{"compound": "aqueous [Hf(C5H7O2)2(OH)2(H2O)]", "system": "pentagonal bipyramidal, singlet, ligand bound by 4 carbonyl O; ligand, in any protonation state: acetylacetonate", "method": "ωB97M-V/SMD//B3LYP-D4 with no outer waters", "lowest Wiberg bond order from Hf to the ligand's carbonyl O": 0.41, "highest Wiberg bond order from Hf to the ligand's carbonyl O": 0.47, "lowest Wiberg bond order from Hf to hydroxide": 0.74, "highest Wiberg bond order from Hf to hydroxide": 0.81, "Wiberg bond order from Hf to water": 0.31}